Computed values

We ran SevenNet-0 (machine-learned potential) on Nb2Se5 [I4/mmm] (remark: without LO-TO splitting) and found that its maximum zone-center phonon frequency (no LO-TO splitting) is 311 1/cm.
When ordered Cd0.5Zn0.5Se [P3m1] is calculated with PET-OMAD-S (machine-learned potential), the volume is 25.2 Å3/atom.
We ran GW (G0W0@PBEsol) on In2AlP2Sb [Imm2] and found that its calculated band gap Eg is 0.87 eV.
We ran DFT (LDA) on CuH4CoO4 [P-1] (+1.6% [100] uniaxial strain) and found that its largest on-site spin moment is 2.599 Bohr magnetons.
When HfSSe [P3m1] is calculated with optB88-vdW, the Hill shear modulus is 26.55 GPa, the aggregate Young's modulus Y (VRH) is 65.09 GPa, the c11 is 131.1 GPa, the c12 is 26.10 GPa and the c13 is 11.48 GPa.
When Sc2Ga2Al3N7 [Cm] (-3.6% biaxial strain parallel to (001)) is calculated with DFT-PBEsol, the maximum first-shell Sc–neighbour separation r_max is 2.225 Å and the strain along the (001) plane normal is 2.524 %.
When YScAlN3 [P2/c] (at a pressure of 10 GPa) is calculated with DFT-PBEsol, the maximum first-shell Al–neighbour separation r_max is 2.224 Å and the change in cell volume is -4.490 %.
We ran DFT (LDA) on trigonal Se (remark: doubtful: it relaxed to a cell whose proportions differ from the given one's by over 8%) and found that its relative total energy (P3221 phase taken as zero) is -0.18 meV/atom, its Hill shear modulus is 26.45 GPa, its aggregate Young's modulus Y (VRH) is 64.76 GPa and its ν (Hill average) is 0.224. Measurements on Se (P3121) find a shear modulus of 6.46 GPa (gray), a Young's modulus of 24 GPa and a Poisson's ratio of 0.27 (from measured elastic constants, ultrasonic).
When CoFe [P-6m2] (under uniaxial strain of +2% in the [0001] direction, other dimensions fixed) is calculated with PET-OMAD-S (machine-learned potential), the strain-induced change in total energy is 6.578 meV/atom and the uniaxial stress (+ tensile, − compressive) is 10.43 GPa.
When Ba2LaNbO6 [C2/m] (-3% biaxial strain parallel to (001)) is calculated with PET-OMAD-S (machine-learned potential), the strain-induced change in total energy is 12.26 meV/atom and the average in-plane normal stress (+ tensile, − compressive) is -4.404 GPa.
We ran DFT-PBEsol on Pb2RuTaO6 [Fm-3m] (at a pressure of 4 GPa) and found that its volume is 12.4 Å3/atom.
We ran DFT-PBE on MoSeTe [P-6m2] and found that its electron effective mass m* is 0.72 mₑ.